Computed values

The etch step (*O)3Si(OH) + HF(g) → (*O)2SiF(OH) + *OH (HF breaking the Si-O back bond) on a-SiO$_2$ surface, OH coverage 4.1 nm⁻² (initial d(Si–O) = 1.60, 1.63, 1.64, 1.64 Å at one Si site, 1.45 nm² supercell) was studied in ωB97M-V//r2SCAN+rVV10 with a CCSD(T) cluster correction (remark: r2SCAN+rVV10 missed its lab check on barriers; a higher saddle may lie on the way; one patch of a glass that a learned potential made; one site of one small amorphous model; the surface is metastable, as it has a lower form), where its barrier height measured from the adsorbed state equals 1.46 eV, its E$_{TS}$ − E$_{separated}$ reactants equals 0.89 eV and its activation energy of the reverse reaction equals 1.98 eV.
Within rev-vdW-DF2//r2SCAN+rVV10, bis(ethylcyclopentadienyl)ruthenium adsorbed on a full inhibitor layer of aniline (bound by aniline → C6H6N* + ½ H2; 1.9 per nm²), less one molecule per cell, on clean (0001) facet of Ru (in-plane cell area 1.57 nm²) (remark: not checked against measurements) is found to have a molecular ΔE$_{ads}$ (negative for binding) of -1.62 eV.
gaseous Ru(EtCp)Me(CO)2 was studied in PBE0-D3(BJ), where its d$_{min}$(Ru-C), central atom to ligand equals 1.854 Å, its longest center-to-ligand Ru-C distance equals 2.300 Å, its q(Ru) of the central atom, IAO equals 0.65 e and its net atomic charge of the central ruthenium atom by Bader partitioning equals 0.78 e.
Within r2SCAN+rVV10, H_Se in free-standing monolayer GaSe (remark: such values missed their lab check) is found to have a (+1/0) charge transition level above the VBM of 1.11 eV, a (+1/0) charge transition level below the CBM of 1.48 eV, an ε(+1/0) − E$_{vac}$ of -4.97 eV, a (0/-1) charge transition level above the VBM of 1.37 eV, a (0/-1) charge transition level below the CBM of 1.22 eV and an ε(0/-1) − E$_{vac}$ of -4.71 eV.
gadolinium-doped wurtzite Al$_{0.83}$Sc$_{0.17}$N (16.7% of cation sites) (cell and ions relaxed to zero stress, single Al$_{32}$Sc$_8$Gd$_8$N$_{48}$ SQS cell) was studied in LDA (remark: the same calculation in r2SCAN+rVV10 missed its lab check), where its electromechanical coupling coefficient k_t² equals 16.8 %.
wurtzite Al0.67Sc0.33N with C on 4.17% of the anion sites and O on 4.17% of the anion sites (stress-free, one quasi-random Al32Sc16C2N44O2 cell) was studied in r²SCAN (remark: not checked against measurements), where its unit-cell parameter a equals 3.277 Å and its lattice constant c equals 4.976 Å.
Within PBEsol on HSE06 geometries, a Si dangling bond (backed by two Si and one O) (charge +1; 0.9 Å into the Si from the Si/SiO2 interface at the channel's lower face; nearest its centre are Si at 0.0 Å, O at 1.6 Å and Si at 2.3 Å) in a stack of HfO$_2$/nitrided SiO$_2$ bilayer on a (001)-oriented silicon substrate (remark: atoms' shifts narrowly missed their lab check; one small model of the interface) is found to have a change in initial-state Si 2p binding energy caused by the defect at one atom 0.0 Å from its centre of 1.41 eV, a change in initial-state O 1s binding energy caused by the defect at one atom 1.6 Å from its centre of 1.00 eV, a defect-induced ΔE$_B$(Si 2p) (initial state, averaged over 2 atoms 2.3 Å from the defect center) of 0.66 eV, a change in initial-state Si 2p binding energy caused by the defect at one atom 3.0 Å from its centre of 0.54 eV, a defect-induced ΔE$_B$(Si 2p) (initial state, averaged over 2 atoms 3.3 Å from the defect center) of 0.48 eV and a defect-induced ΔE$_B$(Si 2p) (initial state, averaged over 2 atoms 3.8 Å from the defect center) of 0.33 eV.
the rock-salt polymorph of CaO (stress-free, space group Fm-3m) was studied in r2SCAN+rVV10 (remark: not checked against measurements), where its shortest pseudocubic lattice constant equals 4.777 Å, its middle pseudocubic lattice constant equals 4.777 Å, its longest pseudocubic lattice constant equals 4.777 Å, its V$_{cell}$/Z equals 27.25 Å³ and its largest displacement magnitude u$_{max}$ from ideal positions equals 0.00 Å.